Simulation summary

Compound, Symmetry, System, Functional, Remark, Result
elemental silicon, "Fd-3m, no. 227", "in shear on (111) along [1-10], other stresses relaxed", RPBE, not checked against measurements, engineering shear strain γ at the ideal shear strength 28 %
reaction Ir(EtCp)(chd)(g) + 9/2 H2(g) → Ir(s) + 13/2 C2H4(g), -, "chd: 1,3-cyclohexadiene", optB88-vdW//rev-vdW-DF2, "this method missed its lab check, putting depositions too far uphill", electronic contribution to the reaction energy 0.86 eV; reaction Gibbs energy at 200 °C with all gaseous species at partial pressures of 1 bar -0.47 eV; reaction Gibbs energy at 300 °C with all gaseous species at partial pressures of 1 bar -0.83 eV; reaction Gibbs energy at 400 °C with all gaseous species at partial pressures of 1 bar -1.18 eV